Computed values

crystal, space group, theory, result
CsB5O6(OH)4·2H2O, C2/c, r2SCAN + SOC, spin splitting of the valence band 0.00 meV; spin-splitting coefficient αVB 0.00 eV Å; spin-orbit-induced spin splitting in the conduction band 0.00 meV; spin-splitting coefficient αCB 0.00 eV Å
MgGa2Br2Cl6, P-3, r2SCAN + SOC, spin splitting of the valence band 0.00 meV; spin-splitting coefficient αVB 0.00 eV Å; spin-orbit-induced spin splitting in the conduction band 0.00 meV; spin-splitting coefficient αCB 0.00 eV Å
CaCd5O6, C2/m, r2SCAN + SOC, spin splitting of the valence band 0.00 meV; spin-splitting coefficient αVB 0.00 eV Å; spin-orbit-induced spin splitting in the conduction band 0.00 meV; spin-splitting coefficient αCB 0.00 eV Å
CuGeON, Pmc21, r2SCAN + SOC, spin splitting of the valence band 6 meV; spin-orbit-induced spin splitting in the conduction band 0.00 meV
C10H10Cl2N2OS, P-1, r2SCAN + SOC, spin splitting of the valence band 0.00 meV; spin-splitting coefficient αVB 0.00 eV Å; spin-orbit-induced spin splitting in the conduction band 0.00 meV; spin-splitting coefficient αCB 0.00 eV Å
RbAg3Br4, I-42m, r2SCAN + SOC, spin splitting of the valence band 0.00 meV; spin-splitting coefficient αVB 0.11 eV Å; spin-orbit-induced spin splitting in the conduction band 0.00 meV
Ag3PtF7, Cm, r2SCAN + SOC, spin splitting of the valence band 31 meV; spin-orbit-induced spin splitting in the conduction band 0.00 meV
Ag3NbI2F6, C2/m, r2SCAN + SOC, spin splitting of the valence band 0.00 meV; spin-splitting coefficient αVB 0.00 eV Å; spin-orbit-induced spin splitting in the conduction band 0.00 meV; spin-splitting coefficient αCB 0.00 eV Å
GeO2, C2/m, r2SCAN + SOC, spin splitting of the valence band 0.00 meV; spin-splitting coefficient αVB 0.00 eV Å; spin-orbit-induced spin splitting in the conduction band 0.00 meV; spin-splitting coefficient αCB 0.00 eV Å
CaHfSi2O7, C2, r2SCAN + SOC, spin splitting of the valence band 0.00 meV; spin-orbit-induced spin splitting in the conduction band 0.00 meV
PbGaNbO5, C2/c, r2SCAN + SOC, spin splitting of the valence band 0.00 meV; spin-splitting coefficient αVB 0.00 eV Å; spin-orbit-induced spin splitting in the conduction band 0.00 meV; spin-splitting coefficient αCB 0.00 eV Å
Ga2Ge2O7, C2/m, r2SCAN + SOC, spin splitting of the valence band 0.00 meV; spin-splitting coefficient αVB 0.00 eV Å; spin-orbit-induced spin splitting in the conduction band 0.00 meV; spin-splitting coefficient αCB 0.00 eV Å